Compound; Symmetry; Method; Mean atomic volume [Å^3/atom]
TaTiSi; P4/mbm; HSE06; 15.6
Ca5As4P4; C2/m; PBEsol; 23.2
Si4C; I41/amd; PBEsol; 15.6
InTlF₃; I4/mmm; PBEsol; 18.5
Sr2BeP2; Cmc21; PBEsol; 23.8
ordered CdSe₀.₂₅S₀.₇₅; Amm2; r2SCAN; 26.3
In₄La₅Sr; P4/mmm; r2SCAN; 34.5
In₅N₂P₂Sb; I4̄m2; PBEsol; 22.5
Hf2Zr2Ir2CoNi; P-4m2; SevenNet-l3i5 (machine-learned potential); 17.2
ordered Zn₀.₅Hg₀.₅GePAs; P1; LDA; 22.2
BiGaSe3; P21/m; PET-OMAD-S (machine-learned potential); 30.2
V8N; P42/mnm; r2SCAN; 12.4
AlTa₆Ti₈; R3̄; PET-MAD-S 1.6 (machine-learned potential); 17.5
MgHg4STe4; Imm2; r2SCAN; 32.8
PtAg; P-3m1; r2SCAN; 16.1
Pt₄Co₃Mn₂Fe; Amm2; PET-OMat-S (machine-learned potential); 13.7